First-principles data

Formula & Space group & Case & Theory & Remark & Result \\
\hline
low-density non-crystalline InGaZnO4 (mass density 5.24 g/cm³) & - & O atom (neighbours Ga at 1.85 Å (which has 4 O), In at 2.06 Å (4 O), In at 2.10 Å (4 O); 2.82 Å from the defect) at an O vacancy holding one H (charge -1; as H on metal; the missing O was bonded to 1 In and 2 Zn; nearest metals In at 1.7 Å, Zn at 1.8 Å, Zn at 1.9 Å, Zn at 2.5 Å and Zn at 3.2 Å) & r²SCAN & such values missed their lab check; a learned potential made the glass; metals trap two of the electrons, and in HSE06 such forms are almost never as stable as charge +1 & quadrupole coupling C_Q of ¹⁷O 4.35 MHz; field-gradient asymmetry η 0.22 \\
quartz (SiO2) & #154 & hydrogen at an interstitial site paired with sulfur at the oxygen position, defect charge -1, C1 point symmetry & HSE06 at r2SCAN's lattice & - & bond length H-Si (at the defect) 1.483 Å \\